At the DFT-r2SCAN level, Ti₆Nb₂Al [C2/m] shows a shear modulus of 35.4 GPa, an E of 97.3 GPa, a Poisson ratio of 0.37, a calculated density of 5.37 g/cm^3, a bulk modulus of 127 GPa and an elastic anisotropy (universal index) of 4.0.
At the r2SCAN+rVV10 level, K₂TcBrCl₅ [I4mm] shows an E_form of -1.63 eV per atom.
At the DFT-r2SCAN level, LiAgZnF₄ [Imma] shows a mean atoms-in-molecules (AIM) basin volume for Li of 3.2 Å3, a mean atoms-in-molecules (AIM) basin volume for Ag of 20.3 Å3, a mean atoms-in-molecules (AIM) basin volume for Zn of 9.0 Å3 and a mean atoms-in-molecules (AIM) basin volume for F of 14.0 Å3.
According to DFT-r2SCAN, K₂P₂O₅F₂ [C2/c] has a hole effective mass along b of 12 m₀ and a valence-band hole effective mass at an angle of 2° to c of 16 m₀.